| Crystal | Space group | System | Method | Remark | Surface energy σ [J m⁻²] |
|---|---|---|---|---|---|
| AuAsO4 | I-4 | (100) surface, 9.0 Å film | HSE | - | 0.36 |
| AsBi2S2 | C2/m, No. 12 | (010) face, film 8.1 angstroms in thickness | LDA | doubtful: it includes the strain energy of another functional's geometry | 0.77 |
| AuLa5Sn2 | Pbam, No. 55 | (010) face, film 12.8 angstroms in thickness | r²SCAN | - | 0.91 |
| PoZn | F-43m, No. 216 | (110) face, film 15.5 angstroms in thickness | GGA-PBEsol | - | 0.27 |